perovskite-type SrZrO₃ in which magnesium replaces 1 of the zirconium atoms and lanthanum replaces 2 of the strontium atoms in 8 formula units, most stable configuration found, fully relaxed, P1 symmetry, pseudocubic a ≤ b ≤ c by r2SCAN+rVV10 (remark: not checked against measurements; the cell is polar, so this may be a frozen ferroelectric's response; includes local shifts around the defects) → ionic polarization from formal charges 3.9 μC/cm²
In-doped rutile TiO₂ with 2 In replacing Ti and 1 O vacancy per 24 formula units, minimum-energy configuration among those examined, no residual stress, sp. gr. P1, rutile parent-cell axes (a ≤ b) by LDA (remark: not checked against measurements; the rutile cell can't hold a distortion that may lower it; the cell is polar, so this may be a frozen ferroelectric's response; undoped rutile TiO2 comes out much too soft; includes local shifts around the defects) → ionic polarization from formal charges 1.6 μC/cm²
perovskite-type BaZrO₃ in which gallium replaces 1 of the zirconium atoms and fluorine replaces 1 of the oxygen atoms in 8 formula units, most stable configuration found, fully relaxed, P1 symmetry, pseudocubic a ≤ b ≤ c by LDA (remark: not checked against measurements; functionals disagree on whether it's polar; the cell is polar, so this may be a frozen ferroelectric's response; its symmetry isn't settled; includes local shifts around the defects) → ionic polarization from formal charges 1.5 μC/cm²
(Sr, Ta) co-doped rutile TiO₂ with 1 Sr and 2 Ta on Ti sites in 16 formula units, minimum-energy configuration among those examined, no residual stress, sp. gr. P1, rutile parent-cell axes (a ≤ b) by r2SCAN+rVV10 (remark: not checked against measurements; the rutile cell can't hold a distortion that may lower it; the cell is polar, so this may be a frozen ferroelectric's response; undoped rutile TiO2 comes out much too soft; includes local shifts around the defects) → ionic polarization from formal charges 12.0 μC/cm²
perovskite-type KNbO₃, (110) film, 0% epitaxial strain, R3m structure, pseudocubic cell with a ≤ b by LDA (remark: not checked against measurements; the cell is polar, so this may be a frozen ferroelectric's response; one mode may be slightly unstable) → ionic polarization from formal charges 19.8 μC/cm²
perovskite-type CaTiO₃ in which sodium replaces 1 of the calcium atoms and niobium replaces 1 of the titanium atoms in 8 formula units, one special quasirandom structure, stress-free, space group P1, pseudo-cubic axes ordered a ≤ b ≤ c by LDA (remark: not checked against measurements; the perovskite cell's tilts and polarity may come from its cation order; the cell is polar, so this may be a frozen ferroelectric's response; includes local shifts around the defects) → ionic polarization from formal charges 9.2 μC/cm²